Calculated properties

compound & space group & system & functional & calculated band gap [eV] & observed \\
\hline
Te & R3̄m & ISPIN = 1 & r2SCAN+rVV10 & 0.00 & Te (P3121): band gap = 0.33 eV (0 K) \\
Pb4SF6 & R-3m & - & HSE06 & 2.90 & - \\